Simulation summary

With PET-OMat-S (machine-learned potential), we obtain for NbO (Pm-3m) a bulk modulus of 241 GPa.
With GGA-PBEsol, we obtain for Ga5PAs3Sb (R3m) a bulk modulus of 66 GPa.